formula	system	theory	remark	interlayer adhesion energy per interface [meV Å⁻²]
multilayer MoS2 with 6 layers ordered AbA, BcB, CaC, AbA, BcB, CaC from the bottom up	site letters run upward through the stack, cations lowercase and anions uppercase	optB86b-vdW	not checked against measurements; this method probably binds layers somewhat too strongly	25.24
a 4-layer stack of WS2 in AbA CaC AbA BcB stacking	sites lettered from the bottom, anions in capitals	optB86b-vdW	not checked against measurements; this method probably binds layers somewhat too strongly	25.05